SnSi2Ge3 (P3m1, no. 156), ε_biax = +3% in the (0001) plane by r2SCAN+rVV10 -> computed band gap 0.00 eV
NiPt6Ga (P4/mmm, no. 123) by PBEsol (remark: doubtful) -> largest local magnetic moment (spin contribution) 0.464 μ_B
TaW2 (Fmmm), +2.4% uniaxial strain along [001] by PBE -> mean density of states in a window of roughly ±0.2 eV centred on EF 0.450 states/eV per atom, mean carrier speed at the Fermi energy 7.635 10⁵ m/s
CuSbOSe (R3m, no. 160), at 8 GPa by PBEsol -> computed band gap 0.25 eV
Ti2Ge (R-3m) by LDA (remark: doubtful: it includes the strain energy of another functional's geometry) -> E_f -0.15 eV/atom
SnGe3Se3Te (Pm), +3.6% shear strain between [100] and [010] by LDA (remark: doubtful: the gap is so narrow that the bands may be inverted) -> harmonic mean of the directional hole effective masses 0.268 m_e
BiTaCl8 (P2, no. 3) by HSE06@PBE -> computed minimum direct band gap 3.487 eV
RbNiCl3 (rubidium nickel chloride) (P63/mmc, no. 194), ε_biax = -1% in the (0001) plane by PBEsol -> lowest q = 0 optical phonon frequency ν_opt (minus sign if imaginary) 43.36 cm^-1
ZrSe2, sheet, -2.4% uniaxial strain along a shortest lattice vector by PBEsol -> total energy per atom referenced to zero strain 5.129 meV/atom, uniaxial membrane stress (negative in compression) -1.693 N/m
GeSi7 (P-43m) by r2SCAN -> average volume per atom 20.4 Å3/atom
LiLaCdP2 (Pmmm, no. 47), at 5 GPa by PBEsol -> average volume per atom 18.0 Å3/atom
LaAg2 (P6/mmm, no. 191), lattice parameters set to LaZn2 values by LDA -> mean density of states in a window of roughly ±0.2 eV centred on EF 0.795 states/eV per atom, mean carrier speed at the Fermi energy 4.305 10⁵ m/s